Simulation summary

* V2WO8 (Cmm2), (100) surface: r²SCAN+rVV10 E_surf 0.3 J m-2
* Sr6Sn2N (strontium tin nitride) (Fm-3m, cubic), (1 0 0) facet: r2SCAN E_surf 0.7 J m-2
* BiY2Ca7LiS4F16 (I4mm, tetragonal), (1 0 0) facet: r²SCAN+rVV10 E_surf 0.8 J m-2
* PtInGa (F-43m), (111) surface: r2SCAN E_surf 0.9 J m-2
* CdTiN2 (cadmium titanium nitride) (Pna2_1, orthorhombic), (3 2 0) facet: r2SCAN (remark: may be polar) E_surf 1.7 J m-2
* Zn4Rb3As4Br (Amm2, orthorhombic), (1 0 2) facet: r2SCAN (remark: perhaps lowered by a distortion) E_surf 0.3 J m-2
* IrSb (P63/mmc), (10-10) surface: r2SCAN E_surf 1.0 J m-2
* TaAu2 (Cmcm), (010) surface: r²SCAN+rVV10 E_surf 1.7 J m-2
* intermetallic InPb3Bi (Cm, monoclinic), (0 0 1) facet: r²SCAN+rVV10 E_surf 0.5 J m-2
* LiGe2Br5 (C2/m), (401) surface: r²SCAN+rVV10 E_surf 0.2 J m-2
* intermetallic TiPdPb (Fmm2, orthorhombic), (1 2 0) facet: r2SCAN (remark: may be polar) E_surf 1.4 J m-2
* TiTa3CoOs3Sb4 (R3m), (01-11) surface, no spin: r2SCAN (remark: may be polar) E_surf 2.1 J m-2